Simulation summary

CsLi2Sb (space group Pmmn)
functional: r2SCAN meta-GGA
lattice parameter a: 4.816 Å
length of lattice vector b: 7.545 Å
c lattice constant: 7.060 Å